| compound | functional | remark | result |
|---|---|---|---|
| AlH(CH₃)₂ on the mixed aluminum/iridium-terminated IrAl (110) surface | optB88-vdW//rev-vdW-DF2 | the same calculation in rev-vdW-DF2 missed its lab check on binding energies; a bond is so stretched that an adsorbate may be little more than its pieces | adsorption Gibbs free energy ΔG_ads(T, p) at T = 200 °C and p = 10 Pa, harmonic approximation -1.49 eV; adsorption Gibbs free energy ΔG_ads(T, p) at T = 300 °C and p = 10 Pa, harmonic approximation -1.24 eV; adsorption Gibbs free energy ΔG_ads(T, p) at T = 400 °C and p = 10 Pa, harmonic approximation -0.99 eV |
| gas-phase ion-pair formation e⁻ + GaMe2Br → GaMeBr⁺ + CH3⁻ + e⁻ | r2SCAN-D4//ωB97X-D3(BJ) | not checked against measurements | thermodynamic threshold energy at 0 K 10.01 eV |